Simulation summary

GGA-PBEsol predicts that CuSbTeSe [No. 160] has a volume of 24.8 Å^3/atom.
GGA-PBE gives Ga5N4As [I-4m2] a volume of 13.7 Å^3/atom.
GGA-PBEsol predicts that ScCo₆Ge₆ [No. 191] has a volume of 12.9 Å^3/atom.
rVV10 predicts that Mo₂S₃Se [No. 156] has a volume of 19.2 Å^3/atom.